[HISS] N on O's site in amorphous InGaZnO4 (cooled at 3 K/ps), at an O site originally bonded to Zn at 1.97 Å, In at 2.10 Å, In at 2.27 Å, In at 2.45 Å (remark: a learned potential made the glass; not checked against measurements, and a related check on crystals missed; a single hole may be bound too weakly; one site in one model): defect correlation energy U_eff = 0.47 eV
[ωB97M-V//r2SCAN+rVV10] In₀.₅Ga₀.₅As (110) surface, no adsorbates, etch step *AsH2 + *AsH → *As + AsH3(g) (AsH3 forming from AsH2 and a neighbouring AsH; once the site has reacted with 3 HF), surface area of 1.46 nm² per cell (remark: not checked against measurements; a better way to the gas may need less; a higher saddle may lie on the way; the alloy is an ordered stand-in; the initial surface may have a lower form; the saddle covers only a later part of the step): overall activation barrier including product desorption (maximum energy increase from any state to a subsequent one) = 1.61 eV
[DFT-r2SCAN] interstitial H in amorphous In-Zn oxide (In:Zn = 1:5), charge +1, as a hydroxyl whose O is bonded to Zn at 1.99 Å, Zn at 2.15 Å, Zn at 2.18 Å, with the next O 1.73 Å from H (remark: a learned potential made the glass; this method's wavenumbers just missed their lab check): ν_O-H (harmonic) = 3116 cm^-1, O-H bond length = 0.997 Å, Bader charge of the hydrogen atom = 0.60 e
[HSE06 ΔSCF on r2SCAN geometries] alpha-quartz SiO2 (P3221), Ge on Si's site next to a vacancy of O, charge 0, atom: O with 1 Si at 1.61 Å and 1 Ge at 1.78 Å, 1.8 Å from the defect (remark: such values missed their lab check): O 1s core-level shift relative to the perfect crystal = -0.80 eV
[r2SCAN+rVV10] hydroxylated monoclinic HfO2(-111), with 2.3 terminal OH and 2.3 bridging OH per nm², N atom (in C9H17HfN2O3; bonded to 2 C and Hf, and to Hf of the surface; one of 2 alike) of the adsorbed product of the step O-Hf(C5H5)(NMe2)2* + O3 → O-Hf(NMe2)2(C5H5O3)* (earlier: HfCp(NMe2)3 binds at O-H and loses NMe2 as HNMe2), coverage 0.76 per nm² (remark: the product may have lower forms): d_min(N–C) = 1.47 Å, longest N–C bond length = 1.48 Å, N-Hf bond distance = 2.20 Å, adsorbate–substrate bond distance d(N–Hf) = 2.36 Å, height z (z = 0 at the top heavy atom of the adsorbate-free surface) = 0.6 Å
[r2SCAN+rVV10] hexagonal boron nitride, Ti substituting for B (Ti_B) (remark: the spin is unsure): number of unpaired electrons per defect of charge +1 = 0.0, number of unpaired electrons per defect of charge 0 = 1, number of unpaired electrons per defect of charge -1 = 2, local magnetic moment on the Ti atom in charge state 0, within its PAW sphere = 0.74 μB, local magnetic moment on the Ti atom in charge state -1, within its PAW sphere = 1.08 μB
[DFT-PBEsol] wurtzite Al0.75Sc0.25N with Hf on 12.5% of the cation sites and compensating vacancies on 4.17% of the cation sites, stress-free, one quasi-random Al28Sc12Hf6N48 cell (remark: the same calculation in r2SCAN+rVV10 missed its lab check): in-plane optical dielectric constant (perpendicular to c) = 5.67, εzz^∞ (z ∥ c) = 6.08
[LAK on r2SCAN geometries] amorphous oxide of Ga and Zn in the atomic ratio 5:1, Zn atom (bonded to 4 O; 3.78 Å from the defect) at interstitial H (charge -1; as H on metal; nearest metals Ga at 1.7 Å, Ga at 2.0 Å, Ga at 2.5 Å, Zn at 2.9 Å and Ga at 3.1 Å) (remark: such values missed their lab check; a learned potential made the glass; usually not the lowest form at this charge): ⁶⁷Zn quadrupole coupling C_Q (eQV_zz/h) = 39.1 MHz
[RPBE on rescaled rev-vdW-DF2 geometries] Sb_Si defect 4.2 Å beneath the Si-terminated MnP-type RhSi(011) surface, b < a < c setting (remark: the same calculation in rev-vdW-DF2 missed its lab check on pure metals): Sb-on-Si defect formation energy E_f (chemical potentials: gas-phase SbH₃ − 3/2 H₂ for Sb, elemental solid for Si) = 0.39 eV
[harmonic transition-state theory on rev-vdW-DF2] reaction Ni(dmap)* + H* → Ni* + Hdmap* on Ni-terminated δ-Ni2Si(100) (axes b < a < c), Hdmap: 1-dimethylamino-2-propanol, dmap: 1-dimethylamino-2-propoxide (remark: this method missed its lab check on barriers; the saddle is only one stage's, and another may be higher; DFT didn't follow the whole path): 200 °C forward rate constant per site at unit coverages, log10(k/s⁻¹) = -0.5, 300 °C forward rate constant per site at unit coverages, log10(k/s⁻¹) = 1.9, 400 °C forward rate constant per site at unit coverages, log10(k/s⁻¹) = 3.6, log10 of the site-normalized backward rate constant in s⁻¹ at unit coverages, 300 °C = 5.5
[LAK on r2SCAN geometries] Fd-3m Ge with [Sb_Ge] = 1.4×10²¹ cm⁻³ (3.12% of lattice sites), non-SOC calculation, ordered array of neutral impurities, host at its undoped r2SCAN lattice constants, conduction band edge defined at L (remark: not checked against measurements; the sampled k-points may miss some valleys): Fermi energy EF above the conduction-band minimum (CBM) = 0.466 eV
[r2SCAN+rVV10] Ge₄Se₃S (P-1, No. 2), As substituting for Se (As_Se), ordered alloy, Wyckoff position 2i, coordinated by 3 Ge at an average distance of 2.57 Å: Bader charge on As for defect charge state q = 0 = -0.55 e, Bader charge on As for defect charge state q = -1 = -0.62 e
[ωB97M-V//ωB97X-D3(BJ)] gaseous Li(dmae), name: (2-dimethylaminoethoxo)lithium: O 2p component of the MO emptied upon vertical ionization = 79 %, H 1s component of the MO emptied upon vertical ionization = 15 %, RMS radius of the vertically ionized orbital = 1.3 Å
[DFT-PBEsol] tantalum monocarbide (Fm-3m, No. 225), random substitution of carbon by oxygen, c = 5.8/100 per lattice site, or 12% relative to C sites only: root mean square deviation (RMSD) of atomic positions from the lattice sites = 0.09 Å, largest principal strain against the perfect crystal at equal volume (in any cell, uncertain by up to 2 points) = 0.2 %
[r2SCAN-D4//ωB97X-D3(BJ)] gas-phase reaction SiCl₄ + HN(CH₃)₂ → SiCl₃N(CH₃)₂ + HCl: ΔH_rxn at 298 K = 12.1 kJ mol⁻¹
[RPBE//rev-vdW-DF2] SiClF₃ on the Si-terminated (110) surface of Mo₅Si₃ (remark: the same calculation in rev-vdW-DF2 missed its lab check): binding energy to the surface (negative if bound) = 0.13 eV, formation energy referenced to gas-phase HF, SiH₄, HCl and H₂ = -4.03 eV
[optB88-vdW//rev-vdW-DF2] surface reaction CCCCC_ads → CCCC_ads + C_ads over Ru(0001) (remark: not checked against measurements): surface reaction energy ΔE, each adsorbate in its own cell = -0.21 eV
[r2SCAN with HSE06 band edges] cubic perovskite STO, N interstitial defect (Nᵢ), at the chemical-potential limit giving the lowest formation energy, Δμ(N) = -1.03 eV (elemental reference) (remark: a lower state may be missing; not checked against measurements): ΔEf(q = +3) with the Fermi energy at the VBM = 0.93 eV, ΔEf(q = +2) with the Fermi energy at the VBM = 2.14 eV, ΔEf(q = 0) with the Fermi energy at the VBM = 5.34 eV, ΔEf(q = -1) with the Fermi energy at the VBM = 7.49 eV
[PBE0-D3(BJ)] the gas-phase reaction Zn(OEt)2 + HF → ZnF(OEt) + EtOH (remark: not checked against measurements; the saddle lies below the separated products; the reactants first form a complex; the barrier from the reactants' complex may be much higher): ΔH‡ (298 K), one step, relative to separated reactants = -52.2 kJ mol⁻¹, activation entropy ΔS‡ at 298 K and 1 bar, elementary step, referenced to the isolated reactants = -147 J/(mol K)
[LC-ωPBE-D3(BJ)/SMD//B3LYP-D4 with no outer waters] aqueous half-reaction [MoCl2(OH)3(H2O)]⁻ + H⁺ + e⁻ ⇌ [MoCl2(OH)2(H2O)2]⁻ (remark: the same calculation in ωB97M-V/SMD missed its lab check; the method's mean absolute error on like measurements is 0.44 V): standard reduction potential vs. SHE = -0.24 V
[ωB97M-V//ωB97X-D3(BJ)] gaseous Si(iBu)F3, name: trifluoro(isobutyl)silane: C 2p component of the MO emptied upon vertical ionization = 69 %, H 1s component of the MO emptied upon vertical ionization = 13 %, F 2p component of the MO emptied upon vertical ionization = 8 %, RMS radius of the vertically ionized orbital = 1.9 Å
[ωB97M-V//ωB97X-D3(BJ)] gas-phase dissociative ionization e⁻ + TaMe4 → TaMe3⁺ + CH3 + 2 e⁻ (remark: not checked against measurements; a structure keeps a stray imaginary mode): thermochemical onset at 0 K = 9.28 eV
[DFT-r2SCAN] Si substituting for Hf in a stack of monoclinic HfO₂(010) sandwiched between W(110) electrodes with 5.6 extra O atoms/nm², 2.0 Å from the electrode's outermost atomic layer at interface 1, bonded to 6 O, 9.4×10¹³ cm⁻² (remark: one site in one model; includes another atom's leaving its site; includes a wider rearrangement of the stack; another form of the defect shifts it differently; only its sign was checked against measurements): ΔΦe, positive for increasing effective work function = 0.28 eV
[DFT-r2SCAN] Ge-site-doped SiGe (F-43m) with 8.7×10²⁰ Bi atoms per cm³ (3.7% of that sublattice), ordered alloy phase, periodic dopants in the neutral charge state, undoped r2SCAN lattice vectors, spin-orbit effects omitted (remark: not checked against measurements): Fermi velocity relative to that of the undoped band, corrected for supercell zone folding = 1, spectral weight of the unfolded band at the Fermi surface = 94 %, proportion of the band's wavefunction weight on Bi sites at E = EF = 5.3 %, replaced-atom character of the undoped band at the Fermi surface = 2.0 %
[DFT-r2SCAN] amorphous In-Ga-Zn oxide (In:Ga:Zn = 5:1:6), Zn atom (bonded to 4 O; 3.88 Å from the defect) at interstitial H (charge -1; as a hydroxyl; nearest metals Zn at 2.4 Å, Zn at 2.5 Å, Zn at 2.5 Å, Ga at 2.7 Å and In at 2.8 Å) (remark: such values missed their lab check; a learned potential made the glass; it may ionize in a larger cell; metals trap two of the electrons, and in HSE06 such forms are almost never as stable as charge +1; includes a lasting rearrangement of the glass): ⁶⁷Zn quadrupole coupling C_Q (eQV_zz/h) = -27.1 MHz, asymmetry ηQ of the quadrupole coupling tensor = 0.25
[r2SCAN+rVV10] clean GaN (10-10), reaction H2O(g) → OH* + H* (dissociative adsorption; OH goes to the Ga atom and H to the N atom) at two top atoms that surface each other across a trough (bare Ga and bare N), A = 1.32 nm² per surface cell: bond distance of the new O-Ga bond in the product state = 1.83 Å, bond distance of the new H-N bond in the product state = 1.03 Å
[rev-vdW-DF2] clean (111) facet of Cu₂O, ordered monolayer of the thiol C2H6S (R-SH → RS* + H*, R = ethyl, H* on a surface anion), 4.84 molecules/nm², 3 per cell (remark: this kind of calculation missed its lab check; a non-stoichiometric surface may be more stable; the molecules pull a cation off the surface, and may etch it): monolayer thickness d between the uppermost atoms of the uncoated substrate and of the molecules, neglecting H = 3.5 Å
[rev-vdW-DF2//r2SCAN+rVV10] Cl-terminated Si(001)-(2×1) except at the reaction site, reaction SiCl2(g) → SiCl2* (addition to dangling bonds; the Si atom bridges the two sites) at the two atoms of one dimer (bare Ge and bare Ge), A = 2.36 nm² per surface cell (remark: not checked against measurements): E_rxn (product vs. separated reactants) = -1.71 eV
[DFT-r2SCAN] a Ga vacancy near the interface of Al2O3 on GaN(0001), 0.8 Å into the GaN from interface 1, the Ga face, (0001), of GaN against Al2O3, at a site bonded to 3 N + 1 O, Fermi level at the VBM of GaN, against α-Ga (remark: one site in one model; the defect moves or rebonds away from this site; includes a wider rearrangement of the stack; not converged with the cell's size; not checked against measurements): defect formation energy in charge state +4 = 4.13 eV, defect formation energy in charge state +3 = 3.78 eV, defect formation energy in charge state +2 = 4.73 eV, defect formation energy in charge state +1 = 6.17 eV
[r2SCAN on r2SCAN+rVV10 geometries] hydroxylated α-Al₂O₃(1-102) surface with 4.1 terminal and 4.1 bridging OH groups per nm²: local electronic dielectric constant εel (middle of a thin slab, out of plane) = 3.1
[r2SCAN+rVV10] Ag adatom on free-standing 1L 1H-MoS₂ with one top-face S atom exchanged for O, relaxed adsorption geometry, approach from above, periodic sheet of 81 atoms: E_HOMO vs. vacuum level on the side with the atom = -4.56 eV, lowest unoccupied eigenvalue aligned to the electrostatic vacuum potential on the atom's side = -4.30 eV
[ωB97M-V/SMD//B3LYP-D4] aqueous cleavage of the Ga-O bond of Ga(OH)2(H2O)-OZn(OH)(H2O)2 (a cluster model of an oxide of In, Ga, Zn or Sn, such as IGZO or ITO) by water, pure-water hydrolysis, 3 explicit water molecules added (remark: this method missed its lab check; includes the metal's uptake of water; the metal may hold too few waters; forms with a further bridge, which can be much lower, were left out): G_rel of the reactant complex (RC) at 25 °C, with the infinitely separated reactants set to zero = -3.5 kJ mol⁻¹, relative Gibbs free energy of the Ga–O cleavage TS at 25 °C (separated reactants = 0) = 42.6 kJ mol⁻¹, Gibbs free energy of the product complex relative to the separated reactants at 25 °C = 1.6 kJ mol⁻¹